According to r2SCAN, Be on Si's site next to N on C's site in 4H-SiC (space group P63mc) (4H polytype, charge -1, on the Si site with 4 C at 1.89 to 1.90 Å and the C site with 4 Si at 1.88 to 1.90 Å) has a mean QTAIM charge q(Si) of 3 atoms 2.3 Å from the centre of the defect of 2.79 e, a mean QTAIM charge q(C) of 3 atoms 2.4 Å from the centre of the defect of -2.76 e, a mean QTAIM charge q(Si) of 6 atoms 3.2 Å from the centre of the defect of 2.73 e, a mean QTAIM charge q(Si) of 3 atoms 3.9 Å from the centre of the defect of 2.73 e and a mean QTAIM charge q(C) of 3 atoms 3.9 Å from the centre of the defect of -2.74 e.

According to r2SCAN on r2SCAN+rVV10 geometries, a Si atom (bonded to 2 H and 2 Cl, and to O of the surface) of intact adsorbed SiH2Cl2 on hydroxylated wurtzite ZnO(0001) (5.6 bridging OH/nm²) (coverage = 0.92/nm2) (remark: the slab has an unscreened polarization field; at best metastable, as a reacted form is lower; a bond of the surface opens) has a ground-state Bader charge of Si of 2.80 e, a final-state Bader charge of Si, including the core-hole charge of 2.10 e and a core-hole-induced increase in the adsorbate's Bader electron count (overestimates CT) of 0.32.

At the r2SCAN on r2SCAN+rVV10 geometries level, a surface Si atom (bonded to 3 Si, and to C of the adsorbate; 1.9 Å below the adsorbate-free surface's top heavy atom) beside reacted AlMeCl2 (split into AlCl3 (with Cl from the slab, with no bond to the surface) and CH3 (on Si)) on Cl-terminated Si(100)-(2×1) (one Cl per dimer atom) (coverage = 0.85/nm2) (remark: other products may be lower) shows a ground-state Bader charge of Si of 0.77 e and a final-state Bader charge of Si, including the core-hole charge of -0.66 e.

According to r2SCAN on r2SCAN+rVV10 geometries, a surface Si atom (bonded to 3 N, and to O of the adsorbate; 1.7 Å below the adsorbate-free surface's top heavy atom) beside reacted O3 (split into O (on N) and O2 (on Si)) on amorphous Si3N4 with 4.3 F and 4.3 NH per nm² (coverage 0.86 per nm²) (remark: one small patch, and a learned potential made the glass; the surface is metastable, as it has a lower form; other products may be lower) has a ground-state Bader charge of Si of 3.08 e and a final-state Bader charge of Si, including the core-hole charge of 3.01 e.

At the r2SCAN on r2SCAN+rVV10 geometries level, a surface Si atom (bonded to Si and 2 Ge, and to C of the adsorbate; 1.5 Å below the adsorbate-free surface's top heavy atom) beside reacted AlMe3 (split into C2H7AlO (with OH from the slab, with no bond to the surface) and CH3 (on Si)) on Si0.5Ge0.5(100), with OH on each dimer's Si and H on its Ge, on alternate sides of the row (coverage 0.82 per nm²) (remark: one random arrangement of the alloy; other products may be lower) shows a ground-state Bader charge of Si of 0.98 e and a final-state Bader charge of Si, including the core-hole charge of -0.24 e.

According to r2SCAN on r2SCAN+rVV10 geometries, a Si atom (bonded to F and 3 C) of intact adsorbed SiMe3F on Ir(111) with a quarter monolayer of O adsorbed at fcc hollows in a (2×2) pattern (coverage = 0.98/nm2) has a ground-state Bader charge of Si of 2.90 e.

According to r2SCAN on r2SCAN+rVV10 geometries, a surface Si atom (bonded to O and 2 C, and to O of the adsorbate; 1.5 Å below the adsorbate-free surface's top heavy atom) beside reacted 2,2,6,6-tetramethyl-3,5-heptanedione (enol) (turned into C12H23O2 (with CH3 from the slab, on Si)) on amorphous SiO2 with 2.1 OSiMe3 and 2.1 OH per nm² (coverage 0.69 per nm²) (remark: one small patch, and a learned potential made the glass; the surface is metastable, as it has a lower form; other products may be lower) has a ground-state Bader charge of Si of 3.01 e and a final-state Bader charge of Si, including the core-hole charge of 2.59 e.

At the r2SCAN on r2SCAN+rVV10 geometries level, a Si atom (bonded to 2 Si and 2 Ti of the surface) of reacted SiCl2 (split into Si (on Si and Ti) and 2 × Cl (on Ti)) on bare TiSi2 (001) substrate (C54 phase) (coverage = 0.64/nm2) (remark: the thin slab distorts; the surface is metastable, as it has a lower form; other products may be lower) shows a ground-state Bader charge of Si of -0.05 e, a final-state Bader charge of Si, including the core-hole charge of -1.23 e and a core-hole-induced increase in the adsorbate's Bader electron count (overestimates CT) of 2.19.

According to r2SCAN, a Si atom (bonded to 4 O at 1.58 to 1.69 Å; bonded to the added O; 2.8 Å into the amorphous SiO2 from the electrode's outer plane) at interstitial O (1.8 Å into the amorphous SiO2 from the electrode's outer plane) in a stack of TiN(001)–amorphous SiO2–TiN(001) junction with O added at an areal density of 1.7 nm⁻² (remark: one small model of the interface) has a ground-state Bader charge of Si of 3.35 e and a number of extra electrons on the core-ionised atom in bands within approximately 1 eV of the Fermi level of 0.01.

According to r2SCAN on r2SCAN+rVV10 geometries, a Si atom (bonded to 4 I, and to O of the surface) of intact adsorbed SiI4 on Ru(0001)-(2×2) with 0.25 ML of O in hcp sites (coverage = 0.99/nm2) (remark: at best metastable, as a reacted form is lower) has a ground-state Bader charge of Si of 1.74 e, a final-state Bader charge of Si, including the core-hole charge of 0.96 e and a core-hole-induced increase in the adsorbate's Bader electron count (overestimates CT) of 1.13.